Simulation summary

LAK on r²SCAN geometries predicts that an O atom (bonded to 1 In, 1 Ga and 2 Zn; 3.78 Å from the defect) at interstitial H (charge -1; as a hydroxyl; nearest metals Zn at 2.6 Å, Zn at 2.6 Å, Zn at 2.6 Å, Ga at 2.6 Å and Zn at 2.8 Å) in amorphous In-Ga-Zn-O (In:Ga:Zn = 1:3:6) (remark: such values missed their lab check; a learned potential made the glass; it may ionize in a larger cell; metals trap two of the electrons, and in HSE06 such forms are almost never as stable as charge +1; includes a lasting rearrangement of the glass) has a ¹⁷O quadrupole coupling C_Q (eQV_zz/h) of 1.83 MHz.

PBEsol (partly with r²SCAN force constants) + T-matrix and Boltzmann transport predicts that tin at the arsenic position in zinc-blende InAs (charge state +1, 2 unpaired electrons, free-carrier scattering neglected, defect concentration 1 × 10²⁰ cm⁻³) (remark: the same calculation in r2SCAN missed its lab check on dopants that give free carriers; the defect's scattering is probably a little low; leaves out scattering by the defect's spin or reorientation; rough, as its electronic state depends on the k-points; the host's gap nearly or wholly closes in this functional) has a κ_lat(200 K) of 15.6 W/(m·K), a κ_lat(400 K) of 8.62 W/(m·K) and a κ_lat(600 K) of 5.87 W/(m·K).

LAK on r²SCAN geometries predicts that a Ga atom (with a share of the trapped electrons; neighbours O at 1.93, 1.96, 1.98 and 1.98 Å; nearest metal Ga at 2.53 Å; 1.55 Å from the defect) at an O vacancy (charge 0; the missing O was bonded to 3 Ga; nearest metals Ga at 1.4 Å, Ga at 1.5 Å, Ga at 2.3 Å, Ga at 3.3 Å and Ga at 3.3 Å) in amorphous Ga2O3 (remark: such values missed their lab check; a learned potential made the glass) has a ⁷¹Ga quadrupolar coupling constant C_Q of 7.8 MHz and a η (EFG) of 0.09.

hybrid DFT (HSE06) predicts that fluorine at the oxygen position neighboring yttrium at the hafnium position in HfZrO4 in Pc, monoclinic (polar orthorhombic phase, Hf and Zr in alternate (001) planes, charge -1, spin 1/2, on the O site with 1 Hf and 2 Zr at a mean 2.11 Å, about C1 symmetry, nucleus: O with 2 Zr at 2.03 to 2.22 Å, 1 Hf at 2.11 Å and 1 Y at 3.00 Å, 2.22 Å from the atom with the most spin) (remark: this charge is never the stable one) has a ¹⁷O HFC principal value Aii (lowest in magnitude) of -0.15 MHz, an intermediate-magnitude principal value of the ¹⁷O hyperfine tensor of 0.33 MHz, a largest-magnitude principal value of the ¹⁷O hyperfine tensor of -12.9 MHz and a core spin-polarisation contribution to A_iso(¹⁷O) of 2.67 MHz.

PBEsol on HSE06 geometries gives carbon at the phosphorus position neighboring cadmium at the indium position in ZB InP (charge -1, spin 1/2, about C3v symmetry, nucleus: In with 1 C at 2.23 Å and 3 P at 2.59 to 2.61 Å, 2.23 Å from the atom with the most spin, mean of 3 alike) (remark: the isotropic part lacks core polarization) an A_iso(¹¹⁵In) of -130 MHz and an anisotropic ¹¹⁵In hyperfine interaction constant b (A∥ = a + 2b) of -1.33 MHz.

hybrid DFT (HSE06) gives phosphorus at the silicon position neighboring a silicon-site vacancy in zinc-blende SiGe (ordered compound, not a random alloy, M_tot(q = -2) = 1 μB, M_tot(q = -3) = 0 μB) (remark: the same atoms are lower as another defect) an ε(2-/3-) − Ev of 1.04 eV and an Ec − ε(2-/3-) of 0.05 eV.

ωB97M-V/C-PCM//B3LYP-D4 predicts that Si-N bond breaking by H2O, with assistance from NH3, in the water-solvated Si(CH2SiH3)(OH)2-NHSiH3 cluster model of SiCN (microsolvated by 3 extra waters, 1 mol/L etchant, associative route, not the most favorable path found) (remark: this method missed its lab check; ωB97M-V's Si-N barriers are far below those from measured etch rates) has a maximum Gibbs energy rise from the reactants or any minimum to a later transition state at 25 °C of 91.6 kJ mol⁻¹.

HSE06 ΔSCF gives an O atom (bonded to 1 Al at 1.77 Å, 1 Zn at 1.94 Å and 1 In at 2.14 Å; 2.5 Å from the defect's centre; 1.8 Å into the amorphous InGa3Zn2O8 from the interface) at N on O's site with added H (charge 0; 1.0 Å into the amorphous InGa3Zn2O8 from the interface) in a stack of a-Al2O3 on a-InGa3Zn2O8 (remark: atoms' shifts narrowly missed their lab check; one small model of the interface) an O 1s chemical shift relative to the same atom in the absence of the defect of 0.01 eV.

r²SCAN+rVV10 gives the reaction O-H* + O-Zn(OH)* → (O)2Zn* + H2O (condensation; following O-H* + ZnMe2 → O-ZnMe* + CH4 and then O-ZnMe* + H2O → O-Zn(OH)* + CH4; the grafted Zn is bonded to one O and two OH of the surface) on hydroxylated α-phase Al2O3(0001) at 15.3 bridging OH per nm² (periodic cell with a 1.37 nm² cross section) a slab HOMO energy vs. vacuum before reaction of -6.05 eV, an energy of the slab's lowest unoccupied state relative to the vacuum level before reaction of -1.12 eV and a transition-state shift in the cell's outward dipole with respect to the surface before the reaction step of 0.47 e Å.

r²SCAN+rVV10 gives initially clean Cu(100) after adsorption of 23.7 F atoms per nm² (lateral cell area of 1.01 nm²) (remark: a rebuilt layer, which a real surface needn't reach) a number of severed backbonds in the slab cell of 44.

DFT (r2SCAN) predicts that a Zn atom (bonded to 4 O; 3.75 Å from the defect) at interstitial H (charge -1; as H on metal; nearest metals In at 1.8 Å, In at 2.7 Å, Zn at 2.9 Å, In at 2.9 Å and Zn at 3.5 Å) in amorphous oxide of In and Zn in the atomic ratio 1:1 (remark: such values missed their lab check; a learned potential made the glass; the structure isn't a minimum in HSE06; usually not the lowest form at this charge) has a zinc-67 quadrupolar coupling C_Q of 24.0 MHz and a η (EFG) of 0.69.

r²SCAN ΔSCF on r²SCAN+rVV10 geometries predicts that a surface Co atom (bonded to 9 Co, and to O of the adsorbate; 0.1 Å above the adsorbate-free surface's top heavy atom; one of 2 alike) beside the adsorbed product of the step H2O → OH* + H* (H2O dissociates at a bond to H) on clean Co(0001) surface (adsorbate coverage of 1.19 per nm²) (remark: the product may have lower forms; about the mean of a spin-split line) has a Co 2p3/2 binding energy shift relative to the substrate peak of -0.08 eV, a ΔBE_initial(Co 2p3/2) vs. substrate peak of -0.14 eV and a final-state relaxation term in BE(Co 2p3/2) − BE(substrate Co 2p3/2) of 0.06 eV.